We ran PBEsol on HSE06 geometries on the complex formed by vanadium replacing silicon and a carbon interstitial in 4H-carborundum (4H polytype, charge +2, spin 1/2, on the quasi-cubic site of Si, about Cs symmetry, nucleus: C with 1 C at 1.44 Å and 3 Si at 1.90 to 1.99 Å, 2.92 Å from the atom with the most spin) and found that its A_iso(¹³C) is -2.89 MHz, its b(¹³C) (where A∥ = a + 2b) is 4.44 MHz and its net unpaired spin inside the atomic Voronoi polyhedron is 0.044 electrons.